Calculated properties

crystal; theory; remark; result
crystalline Mo3Hf electrode on a-HfSiO4, with 4.5 interfacial O atoms per nm²; r²SCAN with HSE06 band edges; "a learned potential made the glass; doubtful"; p-type Schottky barrier height 4.468 eV
interface of SrHf0.5Sn0.5O3 with K0.5Ag0.5TaO3, strained to K0.5Ag0.5TaO3 (001); a dielectric-dependent hybrid + SOC; this method failed a lab check: barrier for electrons; conduction-band edge of the second layer above that of the first layer -2.616 eV
tetragonal Ni3P (110)/tetragonal Cu2ZnSiTe4 (001); r²SCAN+rVV10 with HSE06 band edges; this method failed a lab check: a barrier's change between two metals on one substrate; "n-type Schottky barrier height 0.34 eV; p-type Schottky barrier height 0.54 eV"
hexagonal Co (0001) with a cubic TiN (100) overlayer; r²SCAN+rVV10; -; "separation work 2.43 J/m²; minimum interfacial distance 2.04 Å; work function of the film minus that of the substrate -2.23 eV"
P42/mmc PtS(101) on Fm-3m PbSe(100); r²SCAN+rVV10; -; "separation work 0.75 J/m²; minimum interfacial distance 2.52 Å; interface dipole potential 0.93 eV"
GaN (000-1) with a PdAs2 overlayer; r2SCAN; -; interfacial energy per unit area (γ_int) 1.79 J/m²
cubic YZn (110)/tetragonal AgAlTe2 (110); r²SCAN+rVV10 with HSE06 band edges; this method failed a lab check: a barrier's change between two metals on one substrate; "n-type Schottky barrier height 0.75 eV; p-type Schottky barrier height 1.21 eV"
tetragonal Mg2NF (001) with a tetragonal Cu2HgSiTe4 (001) overlayer; r²SCAN+rVV10; -; "separation work 0.91 J/m²; minimum interfacial distance 1.96 Å; interface dipole potential 1.08 eV"
cubic AgI (100) with a hexagonal WC (10-10) overlayer; r²SCAN+rVV10; this method failed a lab check: work of separation; separation work 0.90 J/m²
Mo0.75W0.25Te2 on ZrSeS; r²SCAN+rVV10; unreliable, as it has next to no gap; "binding energy per unit area 15.48 meV/Å²; interlayer separation 3.577 Å; interface dipole energy -0.185 eV"
interface of β-(Al0.125Ga0.875)2O3 with β-(In0.125Ga0.875)2O3, strained to β-(In0.125Ga0.875)2O3 (010); a dielectric-dependent hybrid + SOC; -; "conduction-band edge of the second layer above that of the first layer -0.403 eV; calculated band gap of the first layer 5.046 eV; calculated band gap of the second layer 4.747 eV"
PbI2 monolayer in contact with VS2; r²SCAN+rVV10; -; "unrelaxed separation energy per unit area 0.211 J/m²; interface distance d 3.489 Å; work function Φ of the contact 5.640 eV; vacuum level (VL) shift due to the added sheet -0.185 eV"
P63/mmc Hf2S(0001) on R-3c In5Cl9(10-11); r²SCAN+rVV10; -; "minimum interfacial distance 2.54 Å; interface dipole potential 0.68 eV"
interface of InGaP (37.5% In) with AlAs, strained to GaAs (001); HSE06 + SOC; -; "conduction-band edge of the second layer above that of the first layer -0.105 eV; valence-band edge of the first layer above that of the second layer 0.125 eV; calculated band gap of the first layer 1.951 eV; calculated band gap of the second layer 1.971 eV"
β-Ga2O3 (100) with a Ti3Ga overlayer; r2SCAN; -; interfacial energy per unit area (γ_int) -2.68 J/m²
Pbcm PbO(100) on P63/mmc BaNiO3(10-10); r²SCAN+rVV10; -; "separation work 0.42 J/m²; minimum interfacial distance 2.86 Å; interface dipole potential 0.72 eV"